the reaction Si3H8* → SiH3SiH2SiH2* + H* on Si-terminated tetragonal WSi2(112) precovered with 18.5 W per nm², 1.24 nm² cell / RPBE//rev-vdW-DF2 (remark: an adsorbate has partly split; an adsorbed state may be short-lived; the layer is metastable; no saddle, as the path falls straight to the products; a reactant or product has no intact minimum; further bonds break past the saddle) / E_max(proposed path) − E(separately adsorbed products) 0.13 eV